Computed values

Q: What does HSE06 give for a germanium-for-silicon substitution (next to 5 Si, 4 V and 1 W) in MoW$_2$VSi$_8$ [P4/mmm, tetragonal] (1 in 32)?
A: The N(E) within ~0.4 eV of E$_F$ is 0.178 states/eV per atom.

Task: estimate the r2SCAN result for a neutral Si vacancy (next to 8 Ni and 1 Pt) in PtNi3Si2 [P4mm] (24-atom cell).
Answer: N(E) within ~0.4 eV of E$_F$ 0.458 states/eV per atom

Q: What does vdW-DF-cx give for a mercury-for-gallium substitution in Ga$_2$CuTa [P4/mmm, tetragonal] (1 in 16)?
A: The N(E) within ~0.4 eV of E$_F$ is 0.247 states/eV per atom.

Q: What does mBEEF give for Ni3CuS8 [R-3]?
A: The N(E) within ~0.4 eV of E$_F$ is 0.625 states/eV per atom.

Q: What does HSE06 give for a gold-for-copper substitution in SnCuHf [P31m, trigonal] (1 in 9)?
A: The N(E) within ~0.4 eV of E$_F$ is 0.346 states/eV per atom.

Q: What does rVV10 give for an indium-for-niobium substitution in MoNbTa$_2$Se$_8$ [P$\bar{6}$m2, hexagonal] (1 in 4)?
A: The N(E) within ~0.4 eV of E$_F$ is 0.533 states/eV per atom.

Q: What does r²SCAN+SOC give for Hg substituting for Ag (site 1 of 2) in Ag3BiSe4 [I-42m] (1 in 12)?
A: The N(E) within ~0.4 eV of E$_F$ is 0.505 states/eV per atom.

Q: What does r2SCAN give for a neutral tantalum vacancy in Ru$_6$WTa [P4/mmm, tetragonal] (32-atom cell)?
A: The N(E) within ~0.4 eV of E$_F$ is 1.090 states/eV per atom.

Task: estimate the r²SCAN+rVV10 result for a tellurium-for-selenium substitution in Sb$_3$Se$_2$ [R$\bar{3}$m, rhombohedral] (1 in 14).
Answer: N(E) within ~0.4 eV of E$_F$ 0.482 states/eV per atom

Q: What does PBEsol+SOC give for V$_5$Ba$_5$O$_{14}$ [P$\bar{3}$m1, trigonal]?
A: The N(E) within ~0.4 eV of E$_F$ is 0.380 states/eV per atom, the max. atomic spin moment m$_s$ is 1.686 Bohr magnetons and the largest orbital moment magnitude on any atom is 0.035 Bohr magnetons.

Task: estimate the HSE03 result for a neutral carbon vacancy in MoTiCN [P3, trigonal] (36-atom cell).
Answer: N(E) within ~0.4 eV of E$_F$ 0.310 states/eV per atom

Q: What does r2SCAN give for ordered TiMn$_4$Al$_{0.75}$Ga$_{0.25}$ [P$\bar{4}$3m, cubic]?
A: The N(E) within ~0.4 eV of E$_F$ is 1.151 states/eV per atom and the alloy formation enthalpy from the F$\bar{4}$3m parent compounds TiMn$_4$Al and TiMn$_4$Ga is -0.480 meV per atom.

Task: estimate the PBEsol result for a neutral gallium-on-iron antisite defect (site 4 of 4) in GaFe$_8$Hf$_3$ [Cm, monoclinic] (36-atom cell).
Answer: N(E) within ~0.4 eV of E$_F$ 0.856 states/eV per atom, spin polarization near the Fermi level -3.41 %, net μ$_{spin}$ per cell 33.65 Bohr magnetons and max. atomic spin moment m$_s$ 1.751 Bohr magnetons

Task: estimate the PBEsol result for Th$_7$Te$_{12}$ [P$\bar{6}$, hexagonal].
Answer: N(E) within ~0.4 eV of E$_F$ 0.460 states/eV per atom

Task: estimate the r²SCAN+SOC result for a neutral tellurium vacancy (next to 1 Hf and 2 Ti) in a sheet of TiHf$_2$Se$_2$Te$_4$ (27-atom cell).
Answer: N(E) within ~0.4 eV of E$_F$ 0.378 states/eV per atom

Task: estimate the HSE06 result for a neutral Te-on-Zr antisite (next to 12 Zr) in Zr7Te [Fm-3m] (32-atom cell).
Answer: N(E) within ~0.4 eV of E$_F$ 0.840 states/eV per atom

Q: What does PBEsol give for a neutral zirconium vacancy in AlGa$_2$Zr [I$\bar{4}$m2, tetragonal] (36-atom cell)?
A: The N(E) within ~0.4 eV of E$_F$ is 0.343 states/eV per atom.

Q: What does LDA give for marcasite-type RuN$_2$?
A: The N(E) within ~0.4 eV of E$_F$ is 0.547 states/eV per atom.

Task: estimate the MVS result for Ga$_2$InN$_2$As [Imm2, orthorhombic].
Answer: N(E) within ~0.4 eV of E$_F$ 0.075 states/eV per atom

Q: What does PBEsol give for Ru substituting for W in hexagonal WC [P-6m2] (1 in 18)?
A: The N(E) within ~0.4 eV of E$_F$ is 0.134 states/eV per atom.

Task: estimate the rev-vdW-DF2 result for a neutral iridium vacancy in IrGe$_2$ [Fm$\bar{3}$m, cubic] (24-atom cell).
Answer: N(E) within ~0.4 eV of E$_F$ 0.485 states/eV per atom

Task: estimate the r²SCAN+rVV10 result for Nb$_2$MnS$_4$Se$_2$ [P3m1, trigonal] (remark: not the ground state).
Answer: N(E) within ~0.4 eV of E$_F$ 0.404 states/eV per atom, spin polarization near the Fermi level 22.15 % and max. atomic spin moment m$_s$ 3.381 Bohr magnetons

Task: estimate the r²SCAN+D3(BJ) result for a neutral vanadium vacancy (site 1 of 2) in WV$_2$ [P6$_3$/mmc, hexagonal] (36-atom cell).
Answer: N(E) within ~0.4 eV of E$_F$ 0.690 states/eV per atom

Q: What does SG4 give for Sc substituting for Ta (site 2 of 3) in Ta3Nb2VC6 [P3m1] (1 in 12) (remark: doubtful: the result may owe much to the strain of another method's geometry)?
A: The N(E) within ~0.4 eV of E$_F$ is 0.363 states/eV per atom.